{"formula": "MgNiCl4", "case": "two-dimensional structure", "xc": "DFT (PBEsol)", "mean distance to the nearest neighbour [Å]": 2.395, "height between the outermost atoms [Å]": 2.728, "lattice constant a [Å]": 3.505, "lattice constant b [Å]": 6.059, "mean distance from the Mg site to its 6 nearest neighbours [Å]": 2.473}
{"formula": "WReS4", "sg": "P-6m2", "case": "at 4.5 GPa", "xc": "r2SCAN+rVV10", "density of states within about 0.2 eV of the Fermi level [states/eV per atom]": 0.413, "spin polarisation near the Fermi level [%]": 31.96, "largest spin moment on one atom [μB]": 0.580}